First-principles data

Within rigid-ion Morse (force field), Ba3Ti2O7 (Fmm2) (-0.75% uniaxial strain along [010]) (remark: doubtful) is found to have an E$_{strained}$ − E$_{unstrained}$ of 0.322 meV atom⁻¹ and a tension-positive uniaxial stress of -1.003 GPa.
Within r2SCAN, Zn$_2$Cd$_3$Se$_3$STe (Cm) (+1% strain applied along the [010] axis) is found to have an E$_{strained}$ − E$_{unstrained}$ of 0.449 meV atom⁻¹ and a tension-positive uniaxial stress of 0.539 GPa.
Mg$_2$SrN$_2$ (P-3m1) (biaxial ε$_∥$ = +1%, (0001) plane) was studied in PBEsol, where its E$_{strained}$ − E$_{unstrained}$ equals 1.810 meV atom⁻¹ and its mean in-plane stress (negative in compression) equals 2.075 GPa.
In$_2$Rh$_4$NbTa$_3$ (Amm2) (biaxial ε$_∥$ = -0.8%, (010) plane) was studied in PET-OMAD-S (machine-learned potential), where its E$_{strained}$ − E$_{unstrained}$ equals 1.669 meV atom⁻¹ and its mean in-plane stress (negative in compression) equals -2.073 GPa.